Simulation summary

PET-OMat-S (machine-learned potential) predicts that MgGeSnS3 (space group P3m1) has a frequency of the lowest Γ-point optical mode (negative values denote imaginary frequencies) of -27.70 cm⁻¹. r2SCAN gives KAgZn3O4 (space group Cm, monoclinic) (+2.4% isotropic strain within the (010) plane) a frequency of the lowest Γ-point optical mode (negative values denote imaginary frequencies) of -44.99 cm⁻¹. PET-MAD-S 1.6 (machine-learned potential) predicts that Cu6ZnGa (space group P-6m2, hexagonal) has a frequency of the lowest Γ-point optical mode (negative values denote imaginary frequencies) of 114.8 cm⁻¹. r²SCAN+D4 gives CuPS3 (space group P4_2/mnm, tetragonal) (uniaxial [001] strain of +3.6%) a frequency of the lowest Γ-point optical mode (negative values denote imaginary frequencies) of 43.20 cm⁻¹, a mean high-frequency relative permittivity of 6.843 and a zero-frequency electronic refractive index (directional average) of 2.616. r2SCAN predicts that RbK2ReO4 (space group I-4) (+1.6% biaxial strain in the (001) plane) has a frequency of the lowest Γ-point optical mode (negative values denote imaginary frequencies) of 86.71 cm⁻¹. PBEsol gives SnCd2Te3 (space group Ama2) a frequency of the lowest Γ-point optical mode (negative values denote imaginary frequencies) of 24.88 cm⁻¹. PET-MAD-S 1.6 (machine-learned potential) gives B7NP6 (space group I-4m2) a frequency of the lowest Γ-point optical mode (negative values denote imaginary frequencies) of 13.22 cm⁻¹. PBEsol gives SrCuSn (space group P4/nmm, tetragonal) a frequency of the lowest Γ-point optical mode (negative values denote imaginary frequencies) of 35.61 cm⁻¹, an ab-plane electron-phonon resistivity at 300 K of 23.54 μΩ cm, a phonon-limited electrical resistivity ρc at 300 K of 188.4 μΩ cm, an EPC constant λ of 0.469 and an electronic MFP λe (T = 300 K) of 6.380 nm. r2SCAN gives PbTe2 (space group Pa-3, cubic) a frequency of the lowest Γ-point optical mode (negative values denote imaginary frequencies) of 18.31 cm⁻¹. r2SCAN predicts that ScMnCo4 (space group F-43m, cubic) (at the lattice parameters of YMnCo4) has a frequency of the lowest Γ-point optical mode (negative values denote imaginary frequencies) of 138.2 cm⁻¹. PBEsol predicts that Sr3Sc2Cu2O5Se2 (space group I4/mmm) has a frequency of the lowest Γ-point optical mode (negative values denote imaginary frequencies) of -27.48 cm⁻¹, a mean high-frequency relative permittivity of 6.138 and a zero-frequency electronic refractive index (directional average) of 2.478. r2SCAN predicts that RbK2NaBr4 (space group P2/m) (+1.5% biaxial strain in the (001) plane) has a frequency of the lowest Γ-point optical mode (negative values denote imaginary frequencies) of 38.54 cm⁻¹, a mean high-frequency relative permittivity of 2.480 and a zero-frequency electronic refractive index (directional average) of 1.575. r2SCAN predicts that MoSi2C3 (space group I-4m2, tetragonal) has a frequency of the lowest Γ-point optical mode (negative values denote imaginary frequencies) of 177.9 cm⁻¹. PET-OMat-S (machine-learned potential) predicts that CaLaSi2 (space group Amm2, orthorhombic) has a frequency of the lowest Γ-point optical mode (negative values denote imaginary frequencies) of 139.6 cm⁻¹. optB88-vdW predicts that PdSe2 (space group P2_1/c, monoclinic) has a frequency of the lowest Γ-point optical mode (negative values denote imaginary frequencies) of 58.82 cm⁻¹. PET-OMAD-S (machine-learned potential) gives SrGa3Al (space group I4mm) a frequency of the lowest Γ-point optical mode (negative values denote imaginary frequencies) of 24.43 cm⁻¹. HSE06 predicts that Rh2NiCu4 (space group I4/mmm) (remark: doubtful: the cell isn't fully relaxed) has a frequency of the lowest Γ-point optical mode (negative values denote imaginary frequencies) of -56.06 cm⁻¹. HSE06 predicts that LaIn2Al (space group P4/mmm, tetragonal) has a frequency of the lowest Γ-point optical mode (negative values denote imaginary frequencies) of 75.89 cm⁻¹. PBEsol gives ScIn2AlN4 (space group Cmmm) a frequency of the lowest Γ-point optical mode (negative values denote imaginary frequencies) of 101.2 cm⁻¹. HSE06 gives Sc2Ag3 (space group I4/mmm, tetragonal) (at 2.5 GPa) a frequency of the lowest Γ-point optical mode (negative values denote imaginary frequencies) of 96.45 cm⁻¹. r2SCAN predicts that KB3S5 (space group P1, triclinic) has a frequency of the lowest Γ-point optical mode (negative values denote imaginary frequencies) of 71.33 cm⁻¹. PBEsol predicts that ZnSiN2 (space group R-3m, rhombohedral) (at 8 GPa) has a frequency of the lowest Γ-point optical mode (negative values denote imaginary frequencies) of 115.1 cm⁻¹, a κl,avg (300 K) of 17.23 W m⁻¹ K⁻¹, a basal-plane (⊥ c) lattice thermal conductivity at T = 300 K of 21.57 W m⁻¹ K⁻¹ and a lattice thermal conductivity (κxx + κyy + κzz)/3 at 300 K with one isotope per element of 17.81 W m⁻¹ K⁻¹. HSE06 gives K3VO4 (space group Imm2, orthorhombic) a frequency of the lowest Γ-point optical mode (negative values denote imaginary frequencies) of -91.14 cm⁻¹. vdW-DF2 predicts that ordered GaTe0.5Se0.5 (space group P-6m2, hexagonal) (uniaxial [11-20] strain of -1.2%) has a frequency of the lowest Γ-point optical mode (negative values denote imaginary frequencies) of 11.07 cm⁻¹. PET-OMat-S (machine-learned potential) gives Li4CdN2 (space group R-3m) a frequency of the lowest Γ-point optical mode (negative values denote imaginary frequencies) of 153.3 cm⁻¹. r2SCAN predicts that NiAlGe (space group F-43m, cubic) (under uniaxial strain of +2.4% in the [110] direction, other dimensions fixed) has a frequency of the lowest Γ-point optical mode (negative values denote imaginary frequencies) of 194.6 cm⁻¹. GAM gives HfSiO4 (space group P63mc) (on the lattice of TiSiO4) a frequency of the lowest Γ-point optical mode (negative values denote imaginary frequencies) of -204.8 cm⁻¹. PET-OMat-S (machine-learned potential) gives Zr3Au6Fe2Co (space group C2/m, monoclinic) a frequency of the lowest Γ-point optical mode (negative values denote imaginary frequencies) of 34.62 cm⁻¹. PBEsol gives YSeO3F (space group P2_1/m, monoclinic) (uniaxial [100] strain of +0.75%) a frequency of the lowest Γ-point optical mode (negative values denote imaginary frequencies) of 49.34 cm⁻¹, a mean high-frequency relative permittivity of 3.031 and a zero-frequency electronic refractive index (directional average) of 1.741. MACE-MPA-0 (machine-learned potential) predicts that LaAuS2 (space group Pmma, orthorhombic) has a frequency of the lowest Γ-point optical mode (negative values denote imaginary frequencies) of 30.94 cm⁻¹. PBEsol gives LiCaZnF6 (space group P312, trigonal) a frequency of the lowest Γ-point optical mode (negative values denote imaginary frequencies) of 113.7 cm⁻¹. HSE06 gives Li2SiSe3 (space group Cc, monoclinic) a frequency of the lowest Γ-point optical mode (negative values denote imaginary frequencies) of 60.76 cm⁻¹.